DFT results

Within r²SCAN + SOC, triclinic Tl₄Ta₂S₁₁ (thallium tantalum sulfide) in No. 2 is found to have a VB spin splitting of 0.00 meV, a linear-in-k valence-band spin-splitting parameter of 0.00 eV Å, a spin-orbit-induced spin splitting in the conduction band of 0.00 meV and a spin-splitting parameter α of the conduction band of 0.00 eV Å.
orthorhombic ordered Sr₁.₅Ca₀.₅Ge in No. 72 was studied in r²SCAN + SOC, where its VB spin splitting equals 0.00 meV, its linear-in-k valence-band spin-splitting parameter equals 0.00 eV Å, its spin-orbit-induced spin splitting in the conduction band equals 0.00 meV and its spin-splitting parameter α of the conduction band equals 0.00 eV Å.
orthorhombic Ta₃Br₇ (tantalum bromide) in No. 64 was studied in r²SCAN + SOC, where its VB spin splitting equals 0.00 meV, its linear-in-k valence-band spin-splitting parameter equals 0.00 eV Å, its spin-orbit-induced spin splitting in the conduction band equals 0.00 meV and its spin-splitting parameter α of the conduction band equals 0.00 eV Å.
Within r²SCAN + SOC, tetragonal LuVO₄ (lutetium vanadium oxide) in No. 125 is found to have a VB spin splitting of 0.00 meV, a linear-in-k valence-band spin-splitting parameter of 0.00 eV Å, a spin-orbit-induced spin splitting in the conduction band of 0.00 meV and a spin-splitting parameter α of the conduction band of 0.00 eV Å.
rhombohedral RbTl(SeO₄)₂ in No. 148 was studied in r²SCAN + SOC, where its VB spin splitting equals 0.00 meV, its linear-in-k valence-band spin-splitting parameter equals 0.00 eV Å, its spin-orbit-induced spin splitting in the conduction band equals 0.00 meV and its spin-splitting parameter α of the conduction band equals 0.00 eV Å.
tetragonal TlIO₄ in No. 88 was studied in r²SCAN + SOC, where its VB spin splitting equals 0.00 meV, its linear-in-k valence-band spin-splitting parameter equals 0.00 eV Å, its spin-orbit-induced spin splitting in the conduction band equals 0.00 meV and its spin-splitting parameter α of the conduction band equals 0.00 eV Å.
cubic ordered Ga₀.₂₅Al₀.₇₅N in No. 215 was studied in r²SCAN + SOC, where its VB spin splitting equals 0.00 meV and its spin-orbit-induced spin splitting in the conduction band equals 0.00 meV.
hexagonal RbNaTeO₄ in No. 173 was studied in r²SCAN + SOC, where its VB spin splitting equals 12 meV, its linear-in-k valence-band spin-splitting parameter equals 0.12 eV Å and its spin-orbit-induced spin splitting in the conduction band equals 0.00 meV.
YAgCl4 in P2/m was studied in r²SCAN + SOC, where its VB spin splitting equals 0.00 meV, its linear-in-k valence-band spin-splitting parameter equals 0.00 eV Å, its spin-orbit-induced spin splitting in the conduction band equals 0.00 meV and its spin-splitting parameter α of the conduction band equals 0.00 eV Å.
Within r²SCAN + SOC, monoclinic SrAl₂Ge₂O₈ in No. 15 is found to have a VB spin splitting of 0.00 meV, a linear-in-k valence-band spin-splitting parameter of 0.00 eV Å, a spin-orbit-induced spin splitting in the conduction band of 0.00 meV and a spin-splitting parameter α of the conduction band of 0.00 eV Å.
cubic perovskite CsSrF₃ was studied in r²SCAN + SOC, where its VB spin splitting equals 0.00 meV, its linear-in-k valence-band spin-splitting parameter equals 0.00 eV Å, its spin-orbit-induced spin splitting in the conduction band equals 0.00 meV and its spin-splitting parameter α of the conduction band equals 0.00 eV Å.
monoclinic C₇H₈N₂S in No. 14 was studied in r²SCAN + SOC, where its VB spin splitting equals 0.00 meV, its linear-in-k valence-band spin-splitting parameter equals 0.00 eV Å, its spin-orbit-induced spin splitting in the conduction band equals 0.00 meV and its spin-splitting parameter α of the conduction band equals 0.00 eV Å.